We ran DFT (PBEsol) on RhGaS (Pmn21) (remark: doubtful: the gap is so narrow that the bands may be inverted) and found that its mean electron mass is 0.69 m_e.
When cubic NbNiCd (F-43m, no. 216) is calculated with MACE-MPA-0 (machine-learned potential), the energy of formation is 0.20 eV/atom.
We ran r2SCAN meta-GGA on orthorhombic TiO2 (Pmmn, no. 59) and found that its calculated band gap is 3.48 eV. Experiment gives TiO2 (phase not stated) a band gap of 3.0 eV (bulk).
We ran optB88-vdW on cubic ordered Ba0.25Sr0.75O (Pm-3m, no. 221) (ε_biax = +1% in the (001) plane) (remark: without LO-TO splitting) and found that its top optical phonon is 317 cm-1.
We ran rev-vdW-DF2 on tetragonal Mg3NbIr4 (P4/mmm, no. 123) and found that its density of states within about 0.2 eV of the Fermi level is 0.226 states/eV per atom.
When GaSb3STe5 (R3m) (at 1 GPa) is calculated with r2SCAN+rVV10 (remark: without LO-TO splitting), the top optical phonon is 222 cm-1.
We ran DFT (PBEsol) on monoclinic Al2In (C2/m, no. 12) and found that its density is 4.753 g/cm³, its mean distance to the nearest neighbour is 2.878 Å, its lattice constant a is 10.63 Å, its lattice constant b is 2.992 Å, its lattice constant c is 3.986 Å and its β of the conventional cell is 111.5 °.
When Na2LaO6I (R-3) (-2% biaxial strain in the (11-20) plane) is calculated with r2SCAN meta-GGA (remark: without LO-TO splitting), the top optical phonon is 768 cm-1.
When trigonal HfZr2S2Se4 (P3m1, no. 156) is calculated with r2SCAN+D3(BJ), the volume is 24.5 Å³/atom.
We ran r2SCAN meta-GGA on orthorhombic La2Pt2Al (Immm, no. 71) (remark: without LO-TO splitting) and found that its top optical phonon is 279 cm-1.
When tetragonal ordered YP0.5Sb0.5 (P4/mmm, no. 123) is calculated with DFT (PBEsol), the lowest optical phonon at the zone centre (negative if imaginary) is 77.78 cm⁻¹.
When tetragonal CsO2 (I4/mmm, no. 139) is calculated with MS-PBEl, the density of states within about 0.2 eV of the Fermi level is 2.583 states/eV per atom and the mean Fermi velocity is 0.759 10⁵ m/s.
We ran HSE06 hybrid DFT on orthorhombic HfTi2Sn (Pmmm, no. 47) and found that its bulk modulus is 119 GPa.
We ran HSE06 hybrid DFT on tetragonal RbAgH3 (I4/mmm, no. 139) and found that its calculated band gap is 2.31 eV.
We ran HSE06 hybrid DFT on tetragonal LaAuGa6 (P4/mmm, no. 123) (10 GPa) and found that its lowest optical phonon at the zone centre (negative if imaginary) is 42.36 cm⁻¹.
We ran vdW-DF2 on PtNi3 (R-3m) and found that its net moment is 0.56 μB/atom. In the lab, Ni0.75Pt0.25 (alloy) shows a saturation moment per atom of 0.44 μB.
When orthorhombic BaHfAu2Ga2 (Amm2, no. 38) is calculated with optB88-vdW, the density of states within about 0.4 eV of the Fermi level is 0.460 states/eV per atom.
When Fe6SnGe (P4/mmm) (on the lattice of Fe6AlGe) is calculated with HSE06 hybrid DFT, the lowest optical phonon at the zone centre (negative if imaginary) is 116.8 cm⁻¹.
When L12 Ni3Ge is calculated with HSE12s, the volume is 10.9 Å³/atom.
When trigonal Cd5HgSe4Te2 (P3m1, no. 156) (uniaxially strained by +1.5% along [11-20]) is calculated with Stillinger-Weber (force field), the lowest optical phonon at the zone centre (negative if imaginary) is 26.80 cm⁻¹.
We ran HSE06 hybrid DFT on rhombohedral CaAuAl4Ge2 (R-3m, no. 166) (remark: without LO-TO splitting) and found that its top optical phonon is 316 cm-1.
We ran DFT (PBEsol) on tetragonal Cu2CaGeS4 (I-42m, no. 121) and found that its elastic constant C13 is 61.70 GPa, its elastic constant C33 is 60.41 GPa, its elastic constant C44 is 20.99 GPa, its Poisson's ratio (Hill average) is 0.393, its longitudinal speed of sound in a polycrystal is 4.792 km/s and its transverse speed of sound in a polycrystal is 2.013 km/s.
When tetragonal ScZrGa (P4/nmm, no. 129) is calculated with r2SCAN meta-GGA, the density of states within about 0.2 eV of the Fermi level is 0.716 states/eV per atom, the Drude plasma energy (mean over directions) is 3.195 eV, the Drude plasma energy (in the basal plane) is 3.698 eV, the Drude plasma energy (along c) is 1.809 eV, the resistivity times mean free path, ρλ (mean over directions) is 18.21 10⁻¹⁶ Ω m² and the resistivity times mean free path, ρλ (in the basal plane) is 13.77 10⁻¹⁶ Ω m².
We ran PET-MAD-S 1.6 (machine-learned potential) on triclinic Hf3Zr3C (P1, no. 1) and found that its transverse speed of sound in a polycrystal is 2.486 km/s and its elastic Debye temperature is 298.7 K.